Simulation summary

## Pt₄Cu(100) slab (#87)
r2SCAN results
work function: 5.32 eV

## Ta2Os (I4/mmm), (102) surface
r2SCAN results
work function: 4.09 eV